First-principles data

1. monoclinic Bi2F8Sr [#12]: r2SCAN shifted to the HSE06 gap + SOC refractive index at 589 nm at 34° to the c axis 1.78, n (λ = 589 nm, E at 21° to a) 1.81, refractive index at 589 nm for light polarized along b 1.81
2. orthorhombic C4H4AgN3O2 [#29]: r2SCAN+rVV10 shifted to the HSE06 gap refractive index for 589 nm light polarised parallel to the a-axis 1.65, refractive index at 589 nm for light polarized along b 1.88, refractive index nc at 589 nm 1.79
3. orthorhombic ordered Ba0.5Sr0.5NpO3 [#65]: r2SCAN shifted to the HSE06 gap refractive index for 589 nm light polarised parallel to the a-axis 2.04, refractive index at 589 nm for light polarized along b 2.05, refractive index nc at 589 nm 2.09
4. triclinic C24H26N6O4 [#2]: r2SCAN+rVV10 shifted to the HSE06 gap refractive index at 589 nm at 9° to the c axis 1.72, n (λ = 589 nm, E at 13° to a) 1.83, refractive index at 589 nm for light polarized at 30° to b 1.87
5. tetragonal Na4PoSe [#123]: r2SCAN shifted to the HSE06 gap + SOC ordinary index no at 589 nm (E ⊥ c) 2.27, refractive index nc at 589 nm 2.39
6. orthorhombic Mn2O4SeSr2 [#62]: r2SCAN shifted to the HSE06 gap refractive index for 589 nm light polarised parallel to the a-axis 2.21, refractive index at 589 nm for light polarized along b 2.07, refractive index nc at 589 nm 2.25
7. CaZnH4 [Cmcm]: r2SCAN shifted to the HSE06 gap refractive index for 589 nm light polarised parallel to the a-axis 1.95, refractive index at 589 nm for light polarized along b 2.02, refractive index nc at 589 nm 1.92
8. tetragonal F2GdSe2Y [#99]: r2SCAN shifted to the HSE06 gap ordinary index no at 589 nm (E ⊥ c) 2.83, refractive index nc at 589 nm 2.48
9. TlTiF4 [C2/c]: r2SCAN+U shifted to the HSE06 gap refractive index at 589 nm at 49° to the c axis 1.74, refractive index at 589 nm for light polarized along b 1.74, n (λ = 589 nm, E at 30° to a) 1.76
10. rhombohedral Cs2O12ReU3 [#166]: r2SCAN+U shifted to the HSE06 gap ordinary index no at 589 nm (E ⊥ c) 2.15, refractive index nc at 589 nm 2.13
11. monoclinic Ba4O12V3Zr [#5]: r2SCAN+U shifted to the HSE06 gap n (λ = 589 nm, E at 3° to a) 2.22, refractive index at 589 nm for light polarized along b 2.23, refractive index (589 nm, nearly ⊥ ab plane) 2.41
12. C10H12Se4 [P21/c]: r2SCAN+rVV10 shifted to the HSE06 gap n (λ = 589 nm, E at 32° to a) 1.77, refractive index at 589 nm for light polarized along b 2.05, refractive index at 589 nm at 37° to the c axis 2.18
13. monoclinic C6H4BrNO2 [#14]: r2SCAN+rVV10 shifted to the HSE06 gap n (λ = 589 nm, E at 29° to a) 1.57, refractive index at 589 nm at 34° to the c axis 1.96, refractive index at 589 nm for light polarized along b 2.05
14. monoclinic Cu2HgS3SeSi [#8]: r2SCAN shifted to the HSE06 gap refractive index at 589 nm normal to the ab plane 2.94, refractive index at 589 nm for light polarized along b 3.05, refractive index for 589 nm light polarised parallel to the a-axis 3.17
15. orthorhombic As2FeO [#26]: r2SCAN+rVV10 shifted to the HSE06 gap refractive index for 589 nm light polarised parallel to the a-axis 3.89, refractive index at 589 nm for light polarized along b 3.21, refractive index nc at 589 nm 3.39
16. monoclinic C18H10Cl2N2 [#14]: r2SCAN+rVV10 shifted to the HSE06 gap refractive index at 589 nm at 19° to the c axis 1.70, refractive index at 589 nm for light polarized along b 2.08, n (λ = 589 nm, E at 29° to a) 2.68
17. LiBaPrO3 [P21/m]: r2SCAN shifted to the HSE06 gap n (λ = 589 nm, E at 37° to a) 1.92, refractive index at 589 nm at 49° to the c axis 1.96, refractive index at 589 nm for light polarized along b 1.96
18. Hg2MnF8 [C2/m]: r2SCAN+U shifted to the HSE06 gap refractive index at 589 nm for light polarized along b 1.77, refractive index at 589 nm at 46° to the c axis 1.83, n (λ = 589 nm, E at 27° to a) 1.89
19. monoclinic F2FeO2Sb [#15]: r2SCAN+U shifted to the HSE06 gap refractive index at 589 nm for light polarized along b 2.01, refractive index at 589 nm at 24° to the c axis 2.10, n (λ = 589 nm, E at 10° to a) 2.55
20. tetragonal ordered MgTe0.5S0.5 [#122]: r2SCAN+rVV10 shifted to the HSE06 gap ordinary index no at 589 nm (E ⊥ c) 2.28, refractive index nc at 589 nm 2.27
21. orthorhombic Pt3Se8Ta2 [#55]: r2SCAN shifted to the HSE06 gap refractive index for 589 nm light polarised parallel to the a-axis 3.68, refractive index at 589 nm for light polarized along b 3.63, refractive index nc at 589 nm 3.53
22. orthorhombic CoPO4 (cobalt(III) phosphate) [#29]: r2SCAN+U shifted to the HSE06 gap refractive index for 589 nm light polarised parallel to the a-axis 1.83, refractive index at 589 nm for light polarized along b 1.85, refractive index nc at 589 nm 1.87
23. trigonal Cl6MgNaTl [#163]: r2SCAN+rVV10 shifted to the HSE06 gap ordinary index no at 589 nm (E ⊥ c) 1.89, refractive index nc at 589 nm 1.84
24. Cs2InAs [Amm2]: r2SCAN+rVV10 shifted to the HSE06 gap refractive index for 589 nm light polarised parallel to the a-axis 3.54, refractive index at 589 nm for light polarized along b 2.12, refractive index nc at 589 nm 2.88